r2SCAN+rVV10 predicts that C12H10O16Tb2 in P-1 has an energy offset between the first and second valence bands of 0.00 eV.
r2SCAN+rVV10 predicts that RbPaI6 in C2/m has an energy offset between the first and second valence bands of 0.44 eV.
r2SCAN meta-GGA gives NaPrW2O8 in C2/m an energy offset between the first and second valence bands of 0.02 eV.
r2SCAN meta-GGA predicts that Ta2Co2InSb in I-42d has an energy offset between the first and second valence bands of 0.00 eV.
r2SCAN+rVV10 gives Al2BiAs in I-42d an energy offset between the first and second valence bands of 0.04 eV.
r2SCAN meta-GGA gives Ga2GeS4 in Cccm an energy offset between the first and second valence bands of 0.00 eV.
r2SCAN+rVV10 predicts that RbBa2Cl5 in Immm has an energy offset between the first and second valence bands of 0.16 eV.
r2SCAN meta-GGA gives KH2PO4 in Cc an energy offset between the first and second valence bands of 0.00 eV.
r2SCAN meta-GGA predicts that VIrSn in F-43m has an energy offset between the first and second valence bands of 0.00 eV.
r2SCAN+rVV10 predicts that Tl3Pr2NdTe6 in C2/m has an energy offset between the first and second valence bands of 0.89 eV.
r2SCAN meta-GGA predicts that Ba3SrNb2O9 in P63/mmc has an energy offset between the first and second valence bands of 0.00 eV.
r2SCAN+rVV10 predicts that CdI in P-3m1 has an energy offset between the first and second valence bands of 0.84 eV.
r2SCAN meta-GGA gives C-type gallium metaphosphate an energy offset between the first and second valence bands of 0.00 eV.
r2SCAN meta-GGA gives NaLiCuBr3 in P21/m an energy offset between the first and second valence bands of 0.17 eV.
r2SCAN meta-GGA predicts that CsLi2BS3 in Pnma has an energy offset between the first and second valence bands of 0.00 eV.
r2SCAN+rVV10 predicts that C6H5BKN3 in P-1 has an energy offset between the first and second valence bands of 0.00 eV.
r2SCAN meta-GGA predicts that CsPaTeO6 in Imma has an energy offset between the first and second valence bands of 0.06 eV.
r2SCAN meta-GGA predicts that K2ScAlO4 in I-4 has an energy offset between the first and second valence bands of 0.00 eV.
r2SCAN meta-GGA predicts that AlNbO4 in C2/m has an energy offset between the first and second valence bands of 0.08 eV.
r2SCAN+rVV10 predicts that K2CuIBr6 in I4/mmm has an energy offset between the first and second valence bands of 1.07 eV.
r2SCAN+rVV10 gives Rb3SbSe4 in I-43m an energy offset between the first and second valence bands of 0.00 eV.
r2SCAN+rVV10 predicts that tetradymite (Bi2Te2S) in R-3m has an energy offset between the first and second valence bands of 0.71 eV.
r2SCAN meta-GGA gives CsTl in Fddd an energy offset between the first and second valence bands of 0.00 eV.
r2SCAN+rVV10 gives C17H18O in P-1 an energy offset between the first and second valence bands of 0.02 eV.
r2SCAN+rVV10 gives C10H8O3 in P-1 an energy offset between the first and second valence bands of 0.06 eV.
r2SCAN+rVV10 gives TaAu3Po4 in P-43m an energy offset between the first and second valence bands of 0.00 eV.
r2SCAN meta-GGA gives Y3CuSe6 in P21/m an energy offset between the first and second valence bands of 0.00 eV.
r2SCAN meta-GGA predicts that RbKTeO3 in P321 has an energy offset between the first and second valence bands of 0.00 eV.
r2SCAN meta-GGA gives Ag5VS4Br2 in Amm2 an energy offset between the first and second valence bands of 0.07 eV.
r2SCAN meta-GGA gives Na2BrCl in R-3m an energy offset between the first and second valence bands of 0.00 eV.
r2SCAN+rVV10 predicts that RbTlS4 in P1 has an energy offset between the first and second valence bands of 0.20 eV.
r2SCAN meta-GGA predicts that K7Cu3O8 in P-1 has an energy offset between the first and second valence bands of 0.03 eV.